Computed values

DFT-r2SCAN gives orthorhombic UBC [Cmcm] a Bader volume averaged over U sites of 16.8 Å3, a Bader volume averaged over B sites of 7.7 Å3 and a Bader volume averaged over C sites of 11.9 Å3. r2SCAN+U predicts that orthorhombic CuNd2O4 [Cmce] has a Bader volume averaged over Nd sites of 16.4 Å3, a Bader volume averaged over Cu sites of 8.2 Å3 and a Bader volume averaged over O sites of 12.7 Å3. DFT-r2SCAN predicts that hexagonal AlTi6Ge [P-6m2] has a Bader volume averaged over Ti sites of 14.1 Å3, a Bader volume averaged over Al sites of 21.6 Å3 and a Bader volume averaged over Ge sites of 23.8 Å3. DFT-r2SCAN gives monoclinic AgPt3Y4 [Pm] a Bader volume averaged over Y sites of 15.7 Å3, a Bader volume averaged over Pt sites of 30.4 Å3 and a Bader volume averaged over Ag sites of 26.7 Å3. r2SCAN+rVV10 gives orthorhombic SnRbCl3 [Pnma] a Bader volume averaged over Rb sites of 27.4 Å3, a Bader volume averaged over Sn sites of 22.1 Å3 and a Bader volume averaged over Cl sites of 31.8 Å3. DFT-r2SCAN predicts that SrMgUO5 [C2/c] has a Bader volume averaged over Sr sites of 18.3 Å3, a Bader volume averaged over Mg sites of 5.3 Å3, a Bader volume averaged over U sites of 14.1 Å3 and a Bader volume averaged over O sites of 17.4 Å3. DFT-r2SCAN predicts that hexagonal Ga3Sc5 [P63/mcm] has a Bader volume averaged over Sc sites of 13.9 Å3 and a Bader volume averaged over Ga sites of 32.9 Å3. DFT-r2SCAN predicts that orthorhombic Al6Ga5Ca3 [Pmmn] has a Bader volume averaged over Ca sites of 14.7 Å3, a Bader volume averaged over Ga sites of 30.2 Å3 and a Bader volume averaged over Al sites of 15.1 Å3. r2SCAN+U+rVV10 predicts that monoclinic NiAg2Na2Cl6 [C2/m] has a Bader volume averaged over Na sites of 8.7 Å3, a Bader volume averaged over Ag sites of 19.3 Å3, a Bader volume averaged over Ni sites of 10.5 Å3 and a Bader volume averaged over Cl sites of 27.8 Å3. DFT-r2SCAN gives Ag3AsO4 [P-43n] a Bader volume averaged over Ag sites of 18.8 Å3, a Bader volume averaged over As sites of 7.7 Å3 and a Bader volume averaged over O sites of 12.9 Å3. DFT-r2SCAN gives orthorhombic K2B2Se3O10 [Pnma] a Bader volume averaged over K sites of 20.3 Å3, a Bader volume averaged over B sites of 1.2 Å3, a Bader volume averaged over Se sites of 17.3 Å3 and a Bader volume averaged over O sites of 16.6 Å3. DFT-r2SCAN predicts that Ca2Pd9Bi [P4/mmm] has a Bader volume averaged over Ca sites of 11.4 Å3, a Bader volume averaged over Pd sites of 18.3 Å3 and a Bader volume averaged over Bi sites of 18.1 Å3. DFT-r2SCAN gives orthorhombic Al5Ga6Y [Cmmm] a Bader volume averaged over Y sites of 15.8 Å3, a Bader volume averaged over Ga sites of 20.0 Å3 and a Bader volume averaged over Al sites of 15.2 Å3. r2SCAN+U+rVV10 gives rhombohedral VTl3Cs3I8 [R-3m] a Bader volume averaged over Cs sites of 40.3 Å3, a Bader volume averaged over Tl sites of 35.1 Å3, a Bader volume averaged over V sites of 14.3 Å3 and a Bader volume averaged over I sites of 52.1 Å3. r2SCAN+rVV10 predicts that tetragonal MnRb2SiTe4 [I-42m] has a Bader volume averaged over Rb sites of 26.9 Å3, a Bader volume averaged over Mn sites of 17.4 Å3, a Bader volume averaged over Si sites of 16.3 Å3 and a Bader volume averaged over Te sites of 45.8 Å3. DFT-r2SCAN gives orthorhombic AlGa2IrSc3Ge2 [Amm2] a Bader volume averaged over Sc sites of 11.5 Å3, a Bader volume averaged over Ir sites of 28.5 Å3, a Bader volume averaged over Ga sites of 16.1 Å3, a Bader volume averaged over Al sites of 7.7 Å3 and a Bader volume averaged over Ge sites of 26.6 Å3. DFT-r2SCAN predicts that Ti2NiGa [P4/mmm] has a Bader volume averaged over Ti sites of 11.0 Å3, a Bader volume averaged over Ni sites of 16.6 Å3 and a Bader volume averaged over Ga sites of 19.1 Å3. DFT-r2SCAN gives SrMg2Rh [Cmcm] a Bader volume averaged over Sr sites of 22.1 Å3, a Bader volume averaged over Mg sites of 13.5 Å3 and a Bader volume averaged over Rh sites of 48.8 Å3. DFT-r2SCAN predicts that orthorhombic PtRhNb14 [Cmmm] has a Bader volume averaged over Nb sites of 16.9 Å3, a Bader volume averaged over Rh sites of 20.0 Å3 and a Bader volume averaged over Pt sites of 22.4 Å3. DFT-r2SCAN gives monoclinic Ti2PuLi3Se6 [C2/m] a Bader volume averaged over Li sites of 3.9 Å3, a Bader volume averaged over Pu sites of 20.5 Å3, a Bader volume averaged over Ti sites of 10.9 Å3 and a Bader volume averaged over Se sites of 32.6 Å3. r2SCAN+U+rVV10 predicts that tetragonal Cu3K4Br10 [I4/mmm] has a Bader volume averaged over K sites of 21.9 Å3, a Bader volume averaged over Cu sites of 11.4 Å3 and a Bader volume averaged over Br sites of 34.2 Å3. DFT-r2SCAN predicts that cubic AgCa [Pm-3m] has a Bader volume averaged over Ca sites of 15.1 Å3 and a Bader volume averaged over Ag sites of 35.0 Å3. DFT-r2SCAN predicts that AuP [Imma] has a Bader volume averaged over Au sites of 28.0 Å3 and a Bader volume averaged over P sites of 17.6 Å3. r2SCAN+rVV10 predicts that hexagonal Tl3OCl [P63/mmc] has a Bader volume averaged over Tl sites of 27.8 Å3, a Bader volume averaged over O sites of 13.0 Å3 and a Bader volume averaged over Cl sites of 30.9 Å3.